Compound	Space group	Functional	Remark	Energy of formation [eV per atom]	observed
Ti₃NbPdPt	#139	PET-OMAD-S (machine-learned potential)	-	-0.53	-
Pd3Si	Pm-3m	MACE-MPA-0 (machine-learned potential)	-	-0.40	Pd3Si (Pnma): formation enthalpy = -252.3 kJ/mol, or -0.65373 eV/atom
Mg₂GaGe	#38	PET-MAD-S 1.6 (machine-learned potential)	-	-0.19	-
Ir₃Zn	#47	hybrid DFT (HSE06)	-	-0.03	-
BiSbGeO₅	#8	WC	doubtful: it includes the strain energy of another functional's geometry	-1.43	-
CsAgF₅	#12	PET-MAD-S 1.6 (machine-learned potential)	-	-1.71	-
Au2SnSSe2	Cmc21	PET-MAD-S 1.6 (machine-learned potential)	doubtful: it relaxed to a cell whose proportions differ from the given one's by over 8%	-0.19	-
CaSiTeO₆	#188	DFT (PBEsol)	-	-2.21	-